DFT results

1. In5AlAs3Bi3 (space group P3m1): PET-OMat-S+D3(BJ) (machine-learned potential) atomic volume 32.3 Å³ per atom
2. SbB₃O₆ (space group C2, #5): r²SCAN (remark: doubtful: two programs disagree under PBEsol) cell parameter a 7.138 Å, b-axis length 4.991 Å
3. CuGa₃As₂Se₂ (space group P4̄m2, #115): r²SCAN B_0 71 GPa
4. Ba2CaWO6 (space group C2/m): HSE E_f -2.85 eV per atom
5. Ti₆In₂O (space group P3̄m1, #164): r²SCAN atomic volume 16.1 Å³ per atom
6. lithium aluminum telluride (space group I4/mcm, #140): GGA-PBEsol (remark: doubtful) harmonic average of the effective mass of holes over crystal directions 0.404 m_0
7. Ni₅AuSn₆ (space group R3̄, #148), (0001)-plane biaxial strain: -2.25%, cell clamped out of plane: r2SCAN+SOC density of states N(E) averaged over approximately E_F ± 0.4 eV 0.435 states/eV per atom
8. SrCa₃Rh (space group Pm3̄m, #221): PET-OMAD-S (machine-learned potential) B_0 27 GPa
9. InBiS₂ (space group P2/c, #13): MS-B86bl atomic volume 26.1 Å³ per atom
10. ZrSi₂Ge (space group I4/mmm, #139), at the lattice parameters of ZrGa₂Ge: HSE density of states N(E) averaged over approximately E_F ± 0.2 eV 0.470 states/eV per atom, average electron speed at the Fermi level 6.165 10⁵ m/s
11. Mg2ZnO3 (space group P42/mmc): GGA-PBEsol atomic volume 14.5 Å³ per atom
12. ordered Cd₀.₂₅Hg₀.₂₅Zn₀.₅Te₀.₇₅Se₀.₂₅ (space group Cm, #8): GGA-PBEsol theoretical electronic band gap 0.28 eV
13. CaIrSn (space group P4/nmm, #129): HSE atomic volume 23.1 Å³ per atom
14. Sc₅SbBi₄ (space group Immm, #71): DFT-LDA E_f -0.88 eV per atom
15. PbGeSi4 (space group P3m1): PET-OMAD-S (machine-learned potential) polycrystalline shear modulus in the Voigt-Reuss-Hill approximation 29.19 GPa, Young's modulus (Voigt–Reuss–Hill average) 76.28 GPa, C11 108.8 GPa, C12 44.35 GPa, C13 40.69 GPa, C33 123.1 GPa
16. CoCrN₂ (space group P6₃mc, #186): PBEsol+SOC density of states N(E) averaged over approximately E_F ± 0.2 eV 0.658 states/eV per atom